Computed values

- K2TlSbCl6 (space group R3), Mg substituting for Sb, 1 in 4: DFT-PBEsol lattice parameter a 7.521 Å, unit cell dimension c 19.23 Å, average bond length at the dopant site (6 nearest neighbors) 2.518 Å, volume change per atom -4.223 %